DFT results

## Al1 Rh1 W2 (space group I4/mmm, #139), in the unit cell of W2RhCo
r²SCAN results
in-plane ρλ product: 7.325 10⁻¹⁶ Ω m²
out-of-plane (c-axis) ρλ product: 16.59 10⁻¹⁶ Ω m²

## Ge1 Nb1 Ti1 (space group P4/nmm, #129)
PBEsol results
in-plane ρλ product: 9.988 10⁻¹⁶ Ω m²
relative energy E_rel (reference: P-62m structure): 56.01 meV atom⁻¹
ν (Hill average): 0.304
polycrystalline longitudinal elastic wave velocity v_l: 6.061 km/s
transverse wave speed c_T in a polycrystalline solid: 3.214 km/s
elastic-constant Debye temperature T_D: 424.6 K

## CaY2Cu (space group P4/mmm)
r²SCAN results
in-plane ρλ product: 21.44 10⁻¹⁶ Ω m²
out-of-plane (c-axis) ρλ product: 22.00 10⁻¹⁶ Ω m²

## Al1 Rh2 Ti1 (space group P4/mmm, #123)
PBEsol results
in-plane ρλ product: 8.558 10⁻¹⁶ Ω m²

## Ni2 Sc1 Ti1 (space group P4/mmm, #123)
PBEsol results
in-plane ρλ product: 6.728 10⁻¹⁶ Ω m²
out-of-plane (c-axis) ρλ product: 10.03 10⁻¹⁶ Ω m²

## HfNbC (space group R3m)
SOGGA results
in-plane ρλ product: 12.15 10⁻¹⁶ Ω m²
out-of-plane (c-axis) ρλ product: 8.499 10⁻¹⁶ Ω m²

## Cu1 Y3 (space group P4/mmm, #123)
PBEsol results
in-plane ρλ product: 10.30 10⁻¹⁶ Ω m²
out-of-plane (c-axis) ρλ product: 23.78 10⁻¹⁶ Ω m²

## Co1 Ge2 Ir1 Si2 (space group R-3m, #166)
PBEsol results
in-plane ρλ product: 10.61 10⁻¹⁶ Ω m²
out-of-plane (c-axis) ρλ product: 19.88 10⁻¹⁶ Ω m²
ν (Hill average): 0.399
polycrystalline longitudinal elastic wave velocity v_l: 5.030 km/s
transverse wave speed c_T in a polycrystalline solid: 2.065 km/s
elastic-constant Debye temperature T_D: 283.3 K

## Cu1 Sn1 Y2 (space group P4/mmm, #123), in the unit cell of Y2AgSn
GAM results
remark: doubtful: it relaxed to a cell whose proportions differ from the given one's by over 8%
in-plane ρλ product: 16.24 10⁻¹⁶ Ω m²
out-of-plane (c-axis) ρλ product: 19.48 10⁻¹⁶ Ω m²

## Ni1 Ti1 V1 (space group I4mm, #107), in the unit cell of TiNbNi
r2SCAN+rVV10 results
in-plane ρλ product: 13.16 10⁻¹⁶ Ω m²
out-of-plane (c-axis) ρλ product: 17.77 10⁻¹⁶ Ω m²

## Mg1 Mo1 Zn2 (space group P4/mmm, #123)
r²SCAN results
in-plane ρλ product: 8.841 10⁻¹⁶ Ω m²
out-of-plane (c-axis) ρλ product: 13.76 10⁻¹⁶ Ω m²

## Os1 Pt2 (space group P-3m1, #164)
r²SCAN results
in-plane ρλ product: 4.703 10⁻¹⁶ Ω m²
out-of-plane (c-axis) ρλ product: 6.107 10⁻¹⁶ Ω m²

## ordered Mg0.5Zn0.5Ti (space group P4mm, #99), in the unit cell of MgSc2Zn
PBEsol results
in-plane ρλ product: 17.84 10⁻¹⁶ Ω m²
out-of-plane (c-axis) ρλ product: 12.90 10⁻¹⁶ Ω m²

## kotulskite (PdTe) (space group P6_3/mmc, #194)
PBEsol results
in-plane ρλ product: 11.82 10⁻¹⁶ Ω m²
out-of-plane (c-axis) ρλ product: 6.566 10⁻¹⁶ Ω m²

## Ta2 V1 (space group I4/mmm, #139)
r²SCAN results
in-plane ρλ product: 4.160 10⁻¹⁶ Ω m²
out-of-plane (c-axis) ρλ product: 6.714 10⁻¹⁶ Ω m²

## N1 Ti2 (space group R-3m, #166)
r²SCAN results
in-plane ρλ product: 10.49 10⁻¹⁶ Ω m²
out-of-plane (c-axis) ρλ product: 7.056 10⁻¹⁶ Ω m²

## B1 Hf1 Rh2 Ru1 (space group P4/mmm, #123)
PBEsol results
in-plane ρλ product: 16.87 10⁻¹⁶ Ω m²
out-of-plane (c-axis) ρλ product: 9.178 10⁻¹⁶ Ω m²
ν (Hill average): 0.282
polycrystalline longitudinal elastic wave velocity v_l: 5.908 km/s
transverse wave speed c_T in a polycrystalline solid: 3.257 km/s
elastic-constant Debye temperature T_D: 453.6 K

## Cu1 Ti1 W1 (space group I4mm, #107), in the unit cell of TiWAl
PBEsol results
in-plane ρλ product: 9.333 10⁻¹⁶ Ω m²
out-of-plane (c-axis) ρλ product: 11.72 10⁻¹⁶ Ω m²

## Ag1 Hf1 Ta1 (space group P4/nmm, #129)
PBEsol results
in-plane ρλ product: 8.082 10⁻¹⁶ Ω m²
out-of-plane (c-axis) ρλ product: 17.32 10⁻¹⁶ Ω m²
ν (Hill average): 0.319
polycrystalline longitudinal elastic wave velocity v_l: 4.082 km/s
transverse wave speed c_T in a polycrystalline solid: 2.104 km/s
elastic-constant Debye temperature T_D: 265.9 K

## BaAg2Al3 (space group P6/mmm)
PBEsol results
in-plane ρλ product: 15.72 10⁻¹⁶ Ω m²
out-of-plane (c-axis) ρλ product: 15.43 10⁻¹⁶ Ω m²
ν (Hill average): 0.264
polycrystalline longitudinal elastic wave velocity v_l: 4.646 km/s
transverse wave speed c_T in a polycrystalline solid: 2.631 km/s
elastic-constant Debye temperature T_D: 316.2 K

## Ga1 Mo1 Sb1 (space group I4mm, #107)
AM05 results
in-plane ρλ product: 66.14 10⁻¹⁶ Ω m²
out-of-plane (c-axis) ρλ product: 39.16 10⁻¹⁶ Ω m²

## Pd1 S2 Ti1 (space group R-3m, #166)
r²SCAN results
in-plane ρλ product: 31.64 10⁻¹⁶ Ω m²
out-of-plane (c-axis) ρλ product: 22.02 10⁻¹⁶ Ω m²

## Sr2AgGa3 (space group P-6m2)
PBEsol results
in-plane ρλ product: 14.08 10⁻¹⁶ Ω m²
out-of-plane (c-axis) ρλ product: 12.99 10⁻¹⁶ Ω m²
ν (Hill average): 0.278
polycrystalline longitudinal elastic wave velocity v_l: 3.525 km/s
transverse wave speed c_T in a polycrystalline solid: 1.955 km/s
elastic-constant Debye temperature T_D: 222.0 K

## WP (space group I41md)
r²SCAN results
in-plane ρλ product: 11.13 10⁻¹⁶ Ω m²
out-of-plane (c-axis) ρλ product: 9.373 10⁻¹⁶ Ω m²
relative energy E_rel (reference: Pnma structure): 11.41 meV atom⁻¹